Computed values

According to r2SCAN, Rb₂LaNpO₆ (#225) has a computed minimum direct band gap with spin-orbit coupling of 0.97 eV. According to r2SCAN+U, ZnMn4F10 (R-3m) has a spacing between the uppermost valence band and the next one of like spin of 0.00 eV.